Computed values

Task: estimate the r²SCAN result for monoclinic Au4Ga2Sc3 in C2/m, #12.
Answer: states at the Fermi level 0.42 per eV per atom

Q: What does r²SCAN give for orthorhombic NiRh2Te2 in Ibam, #72?
A: The states at the Fermi level is 0.34 per eV per atom.

Q: What does r²SCAN give for inverse Heusler GaMn2Ni in F-43m, #216?
A: The states at the Fermi level is 0.49 per eV per atom.

Task: estimate the r²SCAN result for LaFe4Sn6 in I-42m.
Answer: states at the Fermi level 0.40 per eV per atom

Q: What does r²SCAN+rVV10 give for monoclinic As2BiTeY4 in P2/m, #10?
A: The states at the Fermi level is 0.26 per eV per atom.

Q: What does r²SCAN give for tetragonal AgBa2Mg4Sn3 in P-4m2, #115?
A: The states at the Fermi level is 0.39 per eV per atom.

Task: estimate the r²SCAN result for tetragonal Al4Au3GaLa2 in P-4m2, #115.
Answer: states at the Fermi level 0.37 per eV per atom

Q: What does r²SCAN give for orthorhombic Al2AuRh in Amm2, #38?
A: The states at the Fermi level is 0.35 per eV per atom.

Task: estimate the r²SCAN result for orthorhombic Al9Cu2Sr3 in Immm, #71.
Answer: states at the Fermi level 0.36 per eV per atom

Q: What does r²SCAN give for full-Heusler AsCo2Mn?
A: The states at the Fermi level is 0.28 per eV per atom.

Task: estimate the r²SCAN result for orthorhombic MoNbSi in Pnma, #62.
Answer: states at the Fermi level 0.67 per eV per atom

Task: estimate the r²SCAN result for tetragonal AlGaNiPd in P4mm, #99.
Answer: states at the Fermi level 0.34 per eV per atom

Q: What does r²SCAN give for tetragonal Ga3LaPt4Sr2 in P-4m2, #115?
A: The states at the Fermi level is 0.65 per eV per atom.

Task: estimate the r²SCAN result for RhIrGa2 in P4/mmm.
Answer: states at the Fermi level 0.43 per eV per atom

Task: estimate the r²SCAN result for orthorhombic Co2NSbSr in Cmcm, #63.
Answer: states at the Fermi level 0.27 per eV per atom

Q: What does r²SCAN give for cubic GaLaMgY in F-43m, #216?
A: The states at the Fermi level is 0.66 per eV per atom.

Task: estimate the r²SCAN+rVV10 result for rhombohedral PSi3Te4Y8 in R-3m, #166.
Answer: states at the Fermi level 0.18 per eV per atom

Task: estimate the r²SCAN result for tetragonal As3Ba2InPt4 in P-4m2, #115.
Answer: states at the Fermi level 0.58 per eV per atom

Task: estimate the r²SCAN+U result for Sr3Cu2RuO9 in P-3m1.
Answer: states at the Fermi level 0.41 per eV per atom

Task: estimate the r²SCAN result for tetragonal Al2Si3U3 in I4cm, #108.
Answer: states at the Fermi level 0.62 per eV per atom

Task: estimate the r²SCAN result for hexagonal AuMn2N in P63/mmc, #194.
Answer: states at the Fermi level 0.37 per eV per atom

Task: estimate the r²SCAN result for rhombohedral AsK2Pd3 in R-3m, #166.
Answer: states at the Fermi level 0.23 per eV per atom

Q: What does r²SCAN give for cubic Ca3Ga4Ir4 in I-43m, #217?
A: The states at the Fermi level is 0.39 per eV per atom.

Q: What does r²SCAN give for rhombohedral LaNi2Sc in R-3m, #166?
A: The states at the Fermi level is 0.79 per eV per atom.